r2SCAN+rVV10 run on pristine Cu(100), N atom (in NH2; bonded to 2 H, and to 2 Cu of the surface; one of 2 alike) of the adsorbed product of the step N2H4 → NH2* + NH2* (N2H4 dissociates at its N-N bond), coverage 0.99 × 10¹⁴ cm⁻² (remark: the product may have lower forms) finished: N–H bond length = 1.01 Å, nitrogen–copper bond distance to the surface = 1.94 Å, height above the topmost non-hydrogen atom of the adsorbate-free surface = 1.6 Å
r2SCAN+rVV10 run on bare GaN(10-10), surface N atom (bonded to H and 3 Ga; level with the adsorbate-free surface's top heavy atom) beside reacted iPrOH (split into C3H7O (on Ga) and H (on N)), coverage 1.01 per nm² (remark: other products may be lower) finished: N–H bond length = 1.02 Å, min. N-Ga bond distance = 1.93 Å, max. N-Ga bond distance = 1.96 Å